DFT results

Compound	Space group	Case	Method	Result
PtZnAl4	I422, No. 97	uniaxial strain ε = +1.6% along [001]	PBE	DOS near EF (about ±0.2 eV) 0.355 states/eV per atom
CsCl-type TlY	Pm-3m, No. 221	-	r²SCAN	DOS near EF (about ±0.2 eV) 0.650 states/eV per atom; average Fermi velocity 4.320 10⁵ m/s